DFT results

reduced-density amorphous InGaZnO4 (ρ = 4.75 g cm⁻³), O atom (bonded to 2 In, 1 Ga and 1 Zn; 3.41 Å from the defect) at an O vacancy holding one H (charge +1; as H on metal; the missing O was bonded to 1 In and 2 Ga; nearest metals In at 2.0 Å, Ga at 2.7 Å, Ga at 2.9 Å, Zn at 3.2 Å and Zn at 3.3 Å)
functional: r2SCAN
remark: such values missed their lab check; a learned potential made the glass; includes a lasting rearrangement of the glass; the sign means little, as η is near 1
quadrupole coupling C_Q of ¹⁷O: 3.22 MHz
field-gradient asymmetry η: 0.96